Computed values

## La2Au3ZnSn4 intermetallic (space group P-4m2, No. 115)
r²SCAN results
ρλ along the worst axis: 77.0 ×10⁻¹⁶ Ω m²

## Y3NbPt12 (space group P4/mmm)
r²SCAN results
ρλ along the worst axis: 21.7 ×10⁻¹⁶ Ω m²

## Y2PtGa3 intermetallic (space group Cm, No. 8)
r²SCAN results
ρλ along the worst axis: 31.0 ×10⁻¹⁶ Ω m²

## YCu2Al intermetallic (space group R-3m, No. 166)
r²SCAN results
ρλ along the worst axis: 22.9 ×10⁻¹⁶ Ω m²

## Hf5FeRu4 intermetallic (space group P4/mmm, No. 123)
r²SCAN results
ρλ along the worst axis: 56.0 ×10⁻¹⁶ Ω m²

## CmIr3P (space group I4mm)
r²SCAN results
ρλ along the worst axis: 27.0 ×10⁻¹⁶ Ω m²
current spin polarisation P: 7 %

## Y3CS2 (space group C2/m, No. 12)
r²SCAN results
ρλ along the worst axis: 26.7 ×10⁻¹⁶ Ω m²

## Cu3Zn intermetallic (space group Pmmn, No. 59)
r²SCAN results
ρλ along the worst axis: 9.39 ×10⁻¹⁶ Ω m²

## ZrRh5As (zirconium rhodium arsenide) (space group P4/mmm, No. 123)
r²SCAN results
ρλ along the worst axis: 12.7 ×10⁻¹⁶ Ω m²

## Sr2RhIrZn6 intermetallic (space group R-3m, No. 166)
r²SCAN results
ρλ along the worst axis: 27.6 ×10⁻¹⁶ Ω m²

## MoNiPt6 intermetallic (space group C2/m, No. 12)
r²SCAN results
ρλ along the worst axis: 14.0 ×10⁻¹⁶ Ω m²
current spin polarisation P: 14 %

## Ca6Au5P (calcium gold phosphide) (space group Cmmm, No. 65)
r²SCAN results
ρλ along the worst axis: 34.9 ×10⁻¹⁶ Ω m²

## Ta3B2As (space group P63/mmc, No. 194)
r²SCAN results
ρλ along the worst axis: 48.0 ×10⁻¹⁶ Ω m²

## Sc2ZrIr (space group Pnma)
r²SCAN results
ρλ along the worst axis: 31.6 ×10⁻¹⁶ Ω m²

## MgHf4SnC2 (space group P-6m2)
r²SCAN results
ρλ along the worst axis: 77.7 ×10⁻¹⁶ Ω m²

## Fe3Ni4Pt intermetallic (space group Pmma, No. 51)
r²SCAN results
ρλ along the worst axis: 14.4 ×10⁻¹⁶ Ω m²
current spin polarisation P: 82 %

## LaRhCN (space group P4/nmm, No. 129)
r²SCAN results
ρλ along the worst axis: 16.4 ×10⁻¹⁶ Ω m²

## MgPt7In2P2 (space group I4/mmm)
r²SCAN results
ρλ along the worst axis: 30.0 ×10⁻¹⁶ Ω m²

## HfPdAs2 (hafnium palladium arsenide) (space group P4/nmm, No. 129)
r²SCAN results
ρλ along the worst axis: 24.0 ×10⁻¹⁶ Ω m²

## Sc6BiAs2Te3 (space group C2/m, No. 12)
r²SCAN results
ρλ along the worst axis: 54.9 ×10⁻¹⁶ Ω m²

## CrAu14In intermetallic (space group Amm2, No. 38)
r²SCAN results
ρλ along the worst axis: 17.5 ×10⁻¹⁶ Ω m²
current spin polarisation P: -8 %

## TaRh2Ir intermetallic (space group P4/mmm, No. 123)
r²SCAN results
ρλ along the worst axis: 11.4 ×10⁻¹⁶ Ω m²

## MnPd9Ga2 intermetallic (space group P4/mmm, No. 123)
r²SCAN results
ρλ along the worst axis: 22.0 ×10⁻¹⁶ Ω m²

## MgVPt6 intermetallic (space group P4/mmm, No. 123)
r²SCAN results
ρλ along the worst axis: 17.6 ×10⁻¹⁶ Ω m²

## Ba5Zn2Sn intermetallic (space group I4/mcm, No. 140)
r²SCAN results
ρλ along the worst axis: 114 ×10⁻¹⁶ Ω m²
current spin polarisation P: 14 %

## LaZnSn intermetallic (space group P-6m2, No. 187)
r²SCAN results
ρλ along the worst axis: 22.4 ×10⁻¹⁶ Ω m²

## Ti2Ni4GaAl (space group P4/mmm)
r²SCAN results
ρλ along the worst axis: 9.67 ×10⁻¹⁶ Ω m²

## Au2Zn3 intermetallic (space group P-3m1, No. 164)
r²SCAN results
ρλ along the worst axis: 10.7 ×10⁻¹⁶ Ω m²

## LuAlB4 (lutetium aluminum boride) (space group Cmmm, No. 65)
r²SCAN results
ρλ along the worst axis: 43.0 ×10⁻¹⁶ Ω m²

## Ca3Ag3SiP2 (space group P-62m, No. 189)
r²SCAN results
ρλ along the worst axis: 52.5 ×10⁻¹⁶ Ω m²

## Mg5NiAg4 intermetallic (space group P4/mmm, No. 123)
r²SCAN results
ρλ along the worst axis: 11.4 ×10⁻¹⁶ Ω m²

## Hf4WIn3 (space group P4/mmm)
r²SCAN results
ρλ along the worst axis: 101 ×10⁻¹⁶ Ω m²